When an isolated Hg impurity in Pt₁₅HgSi₂₄ (P3m1) is calculated with r²SCAN (remark: with the Hg on Si), the solution energy E_sol of the solute is 0.48 eV, the dopant solution energy at the solubility limit is 0.48 eV, the volume change per dopant atom is 7.6 Å³ and the vacancy–solute binding energy Eb is -0.05 eV.

When Ti₃CSe (Cmcm) is calculated with r2SCAN, for its lowest face, the γs is 0.98 J/m2 and the work function is 4.32 eV.

When the (110) facet of silver difluoride (Pbcn) is calculated with the study of adsorption in HSE06 (starting from r2SCAN+rVV10's structures), the CO adsorption energy (HSE06) is -0.08 eV.

When the (010) facet of Ti₂PtN (Cmcm) is calculated with r²SCAN, the DFT-r2SCAN adsorption energy of atomic fluorine is -1.508 eV.

We ran r2SCAN+U on MgV₂O₅ (Pmmn) and found that its crystal density is 3.70 g/cm^3.

When U₃HfN₄ (P2/c) is calculated with r²SCAN, the V/N is 13.8 Å^3/atom.

We ran r²SCAN on Ca₂AlVO₅ (Ima2) and found that its G-modulus is 76 GPa and its modulus of elasticity is 195 GPa.

We ran r²SCAN on the (101) facet of Sc₅Si₆ (Cmmm) and found that its γ_surf is 1.22 J/m2.